Task: estimate the DFT-r2SCAN result for a platinum-for-silver substitution (Pt_Ag) in chalcopyrite silver aluminum sulfide (I-42d) (site fraction 1/8).
Answer: net spin magnetisation per cell 1 μB and highest spin moment of any atom 0.532 μB

Task: estimate the DFT-r2SCAN result for Re substituting for Ag in L12 Pt3Ag (Pm-3m) (1 in 8).
Answer: ΔE_sub -0.53 eV

Q: What does DFT-PBEsol give for a technetium-for-manganese substitution (Tc_Mn) in Rb2NaMnO4 (P2_1/m) (site fraction 1/4)?
A: The highest spin moment of any atom is 1.435 μB.

Q: What does DFT-PBEsol give for Nb3W2Mo4 (P-3m1) (remark: doubtful)?
A: The density of electronic states g(E) within roughly 0.2 eV on either side of the Fermi level is 0.523 states/eV per atom.

Task: estimate the vdW-DF-cx result for Pd4SiP (Fddd).
Answer: density of electronic states g(E) within roughly 0.4 eV on either side of the Fermi level 0.552 states/eV per atom

Task: estimate the DFT-PBEsol result for an oxygen-for-nitrogen substitution (O_N) in Zr4GaPN2 (P-6m2) (site fraction 1/8).
Answer: ΔE_sub -1.07 eV

Q: What does HSE06+D3(BJ) give for a 2D form of Sn2Se3Te (Pmn2_1) (N = 2 layers)?
A: The theoretical smallest valence-to-conduction band gap at the same k-point is 0.554 eV.

Task: estimate the DFT-r2SCAN result for a neutral O interstitial in LaGe5 (Immm) (24-atom cell).
Answer: density of electronic states g(E) within roughly 0.4 eV on either side of the Fermi level 0.376 states/eV per atom

Q: What does DFT-r2SCAN give for BaFeCoP2(100) surface (I-4m2) (7.4-Å-thick slab) (remark: doubtful)?
A: The magnetization M is 0.30 μB per atom.

Q: What does HISS give for InMnF3(010) surface (Ama2) (13.5-Å-thick slab) (remark: not the ground state)?
A: The valence band maximum below the vacuum level is 6.04 eV.

Task: estimate the rev-vdW-DF2 result for Rh2CuAl(110) surface (Fm-3m) (10.4-Å-thick slab) (remark: doubtful).
Answer: density of electronic states g(E) within roughly 0.2 eV on either side of the Fermi level 0.948 states/eV per atom

Task: estimate the r2SCAN+D3(BJ)+SOC result for neutral interstitial tantalum (Ta_i) in TaWMoP3 (Pmm2) (supercell size: 48 atoms, reference: pure elements) (remark: doubtful: it includes the strain energy of another functional's geometry).
Answer: energy of formation 6.52 eV

Task: estimate the PET-OMat-S (machine-learned potential) result for La7Pt28Al19Sn2 (P-1) (middle pair).
Answer: energy of the pair relative to the two isolated defects -0.086 eV

Task: estimate the DFT-PBEsol result for AlGa4Sb3Se3 (Pmm2).
Answer: cell volume per atom 27.9 Å^3/atom

Q: What does DFT (LDA) give for CaTi2In2Ga2 (Imm2)?
A: The heat of formation is -0.39 eV per atom.

Q: What does optB88-vdW give for FeCu8 (I4/mmm) (remark: not the ground state)?
A: The density of electronic states g(E) within roughly 0.2 eV on either side of the Fermi level is 0.640 states/eV per atom, the spin polarization near the Fermi level is -56.42 % and the highest spin moment of any atom is 2.641 μB.